Simulation summary

Crystal & Space group & System & Functional & Remark & Result \\
\hline
hexagonal lanthanum(III) oxide & - & interstitial O ($\mathrm{O_{i}}$), total magnetic moment 0 μB for q = 0 and 1 μB for q = -1, metastable configuration at q = 0 & HISS & a lower electronic state was found; one charge is never the lowest (negative U); one vibration describes it poorly; the host also self-traps holes; from an extrapolated curve; such barriers missed their lab check, and real ones can be far lower & Marcus barrier height for hole trapping at the defect with charge -1 0.13 eV \\
gallium(III) phosphide (GaP) & - & interstitial Ga ($\mathrm{Ga_{i}}$), μ$_{tot}$(q = +1) = 0 μB, μ$_{tot}$(q = 0) = 1 μB & HISS & one charge is never the lowest (negative U); other motions may carry the capture; one vibration describes it poorly; from an extrapolated curve; such barriers missed their lab check, and real ones can be far lower & Marcus barrier height for hole trapping at the defect with charge 0 0.54 eV \\
rutile titania & P4$_{2}$/mnm & Ir-on-Ti substitution ($\mathrm{Ir_{Ti}}$), μ$_{tot}$(q = +2) = 3 μB, μ$_{tot}$(q = +1) = 2 μB & DD-r²SCAN & depends on the cell's size; the host also self-traps holes; such barriers missed their lab check, and real ones can be far lower & Marcus barrier height for hole trapping at the defect with charge +1 0.02 eV \\